compound, case, method, distance between the O and H atoms whose bond is broken in the reaction [Å], bond order (Mayer) of the O–H bond broken on going from reactants to products, Nb–O separation for the bond created by the reaction [Å], Mayer bond order of the new Nb–O bond made by the reaction, Nb–H separation for the bond created by the reaction [Å], Mayer bond order of the new Nb–H bond made by the reaction
reactant complex of the gas-phase oxidative addition NbCp(CO)3 + H2O → NbHCp(OH)(CO)3, spin multiplicity 1, ωB97X-D3(BJ), 0.97, 0.96, 2.37, 0.33, 2.91, 0.03